Simulation summary

## cubic AlMo6Sn (space group Pm-3, No. 200)
PET-OMAD-S (machine-learned potential) results
shear modulus (Hill average): 124.3 GPa
Young's modulus (Hill average): 315.1 GPa
highest zone-centre vibration of the computed cell: 328.3 cm⁻¹
energy of mixing from Mo3Sn and Mo3Al in the Pm-3n structure: 5.356 meV/atom
Poisson's ratio (Hill average): 0.268
longitudinal speed of sound in a polycrystal: 6.384 km/s

## tetragonal Ga2TaTi4V (space group I4/mmm, No. 139)
r2SCAN+SOC results
density of states within about 0.2 eV of the Fermi level: 0.990 states/eV per atom
largest spin moment on one atom: 1.875 μB
largest orbital moment on one atom, in size: 0.015 μB

## orthorhombic AgCuTi4 (space group Cmmm, No. 65)
HSE results
remark: without LO-TO splitting
highest zone-center phonon frequency: 318 cm-1

## orthorhombic Al3Ga2N4P (space group Imm2, No. 44)
HSE results
mean electron effective mass: 0.37 m_e

## orthorhombic AsPRu4Si2Sr2 (space group Amm2, No. 38)
HISS results
density of states within about 0.4 eV of the Fermi level: 0.310 states/eV per atom
energy of mixing from SrRu2SiP and SrRu2SiAs in the I4mm structure: -2.185 meV/atom

## chalcopyrite AgInSe2 (space group I-42d), +0.5% biaxial strain in the (110) plane
GGA-PBEsol results
lowest optical phonon at the zone centre (negative if imaginary): 27.23 cm⁻¹

## monoclinic AgAu3Sn (space group Cm, No. 8)
GGA-PBEsol results
formation energy: -0.08 eV/atom

## monoclinic PtS6SnTa (space group Cm, No. 8)
HSE results
density of states within about 0.2 eV of the Fermi level: 0.304 states/eV per atom

## BeHgS2 (space group Cm)
HSE results
formation energy: -0.65 eV/atom

## ScNb2Zn6 (space group P6/mmm)
PBEsol+DMFT results
largest lasting moment of a d shell in the paramagnet: 0.196 μB
largest instantaneous moment of a d shell: 1.809 μB
mass enhancement of the quasiparticles: 1.106

## tetragonal Cd2Te5Zn3 (space group I-4m2, No. 119)
GGA-PBEsol results
volume: 30.3 Å³/atom

## orthorhombic Ag2Li2Se4Ti (space group C222, No. 21)
rMS-RPBEl results
mean electron effective mass: 1.52 m_e

## tetragonal Cl2Cs (space group I4/mmm, No. 139), -1% uniaxial strain parallel to [100]
GGA-PBEsol results
energy relative to the unstrained cell: 0.140 meV/atom
uniaxial stress, positive in tension: -0.119 GPa

## monoclinic CdHgMg2S3Se (space group Pm, No. 6)
GGA-PBEsol results
remark: without LO-TO splitting
highest zone-center phonon frequency: 344 cm-1

## trigonal CoO6PbRu (space group P312, No. 149)
HSE results
remark: doubtful
formation energy: -0.95 eV/atom

## trigonal Ag2CaPb2Sc (space group P-3m1, No. 164)
GGA-PBEsol results
volume: 23.5 Å³/atom

## tetragonal Ga2PoTe4 (space group I4/m, No. 87)
GGA-PBEsol results
elastic Debye temperature: 176.7 K

## hexagonal AgBiCa (space group P63mc, No. 186)
GGA-PBEsol results
remark: without LO-TO splitting
highest zone-center phonon frequency: 202 cm-1

## rhombohedral AsAt3 (space group R-3, No. 148), P = 6 GPa
B1WC results
computed smallest direct gap: 1.933 eV

## tetragonal Re3Si4 (space group I4/mmm, No. 139), P = 4 GPa
HISS+SOC results
computed band gap: 0.00 eV

## orthorhombic AuCuIn2 (space group Amm2, No. 38)
HSE results
formation energy: -0.06 eV/atom

## CuAgCdSiS2Te2 (space group C2)
mTASK results
computed smallest direct gap: 1.337 eV

## hexagonal CoMn (space group P-6m2, No. 187)
r²SCAN results
density: 9.361 g/cm³
mean distance to the nearest neighbour: 2.412 Å
lattice constant a: 2.441 Å
lattice constant c: 3.915 Å
mean distance from the Co site to its 12 nearest neighbours: 2.426 Å

## orthorhombic Al3GaN3P (space group Amm2, No. 38)
PET-OMat-S (machine-learned potential) results
remark: without LO-TO splitting
highest zone-center phonon frequency: 584 cm-1